At the r2SCAN-L level, cubic CaAu2In (space group Fm-3m) shows a density of states within about 0.2 eV of the Fermi level of 0.384 states/eV per atom and a mean Fermi velocity of 9.353 10⁵ m/s. According to r2SCAN+rVV10, cubic ZrNbAl4 (space group F-43m) (-0.5% (001) biaxial strain) has a density of states within about 0.2 eV of the Fermi level of 0.355 states/eV per atom, an energy relative to the unstrained cell of 0.836 meV/atom and a mean in-plane stress, positive in tension of -1.626 GPa.